DFT results

At the PBEsol+D3(BJ) level, orthorhombic ZnCd3S2Te2 (Pmm2) (remark: doubtful: it includes the strain energy of another functional's geometry) shows a formation energy per atom of -0.4 eV atom⁻¹.

Experimentally, V2O5 (Pmmn) has a formation enthalpy of -373 kcal/mol (298 K). According to r²SCAN+D3(BJ)-ATM, β-V2O5 (P2_1/m) has a formation energy per atom of -2.5 eV atom⁻¹.